First-principles data

| Compound | Symmetry | Method | Result |
|---|---|---|---|
| Cs2KRbAu2P2 | Pm, #6 | DFT (r2SCAN) | lowest zone-centre optic mode frequency (negative when imaginary) 32.07 cm^-1 |
| Li2TlAsBr6 | R-3, #148 | DFT (PBEsol) | Debye temperature derived from elastic moduli 152.4 K |